First-principles data

formula, system, functional, remark, quadrupole coupling C_Q of ¹⁷O [MHz]
low-density non-crystalline InGaZnO4 (mass density 5.24 g/cm³), "O atom (bonded to 1 In and 2 Zn at 1.90 to 2.01 Å), melt-quench model no. 6, without defects", LAK on r2SCAN geometries, such values missed their lab check; a learned potential made the glass, 5.21